Simulation summary

Zn4Al [P-3m1] by PBEsol → net spin moment 0.00 μB per atom
BaRhGe [Pnma] by r2SCAN → formation energy -0.70 eV atom⁻¹
LaPd2Ge [Pnma] by r²SCAN+rVV10 → calculated density 8.99 g cm⁻³, decomposition energy ΔEd (compound minus competing phases) 2 meV/atom, cohesive energy (E_coh) 5.21 eV atom⁻¹, electronic DOS g(EF) 0.40 per eV per atom
Al₄Gd₂La [Immm] by r2SCAN → atomic volume 25.6 Å³/atom
ZnTe, doped with 10^17 cm⁻³ P, grown at 700 °C with anion share 0.1 by VASP (PBEsol) → log₁₀ of the hole density in cm⁻³ 17.38, log10 of the compensating charge density in e/cm³ 12.12, common logarithm of the solubility per cubic centimeter 20.05, chemical potential excess over saturation -1.06 eV
LiRuY₂ [Fm3̄m], (210) slab by r²SCAN+rVV10 → work function Φ 3.07 eV
MgAl₂S₄ (magnesium thioaluminate) [R3̄m] by r2SCAN → net spin moment 0.00 μB per atom
LiBiMgCl6 [R3], gap: HSE06, wavelength: 589, thickness: 500 by r²SCAN+rVV10 with independent particles and HSE06's gap, where absorption reaches 1 per μm (remark: by direct transitions alone, 0.03 eV above the indirect gap) → absorption onset (α = 1 μm⁻¹) 4.68 eV
RhB [P-6m2] by r2SCAN → net spin moment 0.00 μB per atom
GaIMgO₆ [P312] by r²SCAN+rVV10 → net spin moment 0.00 μB per atom
SSiTh [I4/mmm] by r²SCAN+rVV10 → calculated density 7.44 g cm⁻³, cohesive energy (E_coh) 6.30 eV atom⁻¹, electronic DOS g(EF) 0.16 per eV per atom [measured: SSiTh (tetragonal, P4/nmm): density = 7.42 g/cm³ (powder, calculated from X-ray cell)]
Ni₂SbSnZr₂ [P4̄m2], (101) slab by r2SCAN → ΔE_ads of undissociated CH₄ at the r²SCAN level -0.33 eV